DFT results

Formula & System & Functional & Remark & Result \\
\hline
a shorted capacitor of polar (Pca21) Hf0.5Zr0.5O2 (001) between Pt(111) electrodes & 8 cation planes thick, ordered alloy, fcc Pt strained to fit the film, abrupt single-domain model, polarization counted from cubic fluorite & r2SCAN+rVV10 & the same calculation in HSE06 missed its lab check; the electrode is strained by up to 5.7%; an electrode reconstructed & electron barrier height for polarization directed away from the interface 2.80 eV; electron barrier height for polarization directed toward the interface 2.92 eV; φ$_{Bp}$ at the interface where P points from the electrode into the film 1.80 eV; E$_{F}$ − E$_{V}$ at the interface that the polarisation points towards 1.68 eV \\
splitting of the Si–N linkage of Si(OSiH$_{3}$)$_{3}$-NHSiH$_{3}$ (a molecular model of silicon oxynitride) by the F⁻ anion in aqueous media & with 3 extra explicit water molecules and 1 M etchant, via an associative route & ωB97M-V/SMD//B3LYP-D4 & this method missed its lab check; ωB97M-V's Si-N barriers are far below those from measured etch rates & electronic part (gas phase) of the Gibbs activation barrier at 25 °C -60.9 kJ/mol; continuum solvation contribution to the Gibbs energy of activation at 25 °C 64.0 kJ/mol; ZPE part of the Gibbs barrier (25 °C) 8.1 kJ/mol; thermal enthalpy part of the Gibbs energy barrier at 25 °C -11.8 kJ/mol; entropic contribution (−TΔS‡) to the Gibbs free energy of activation at 25 °C 84.4 kJ/mol \\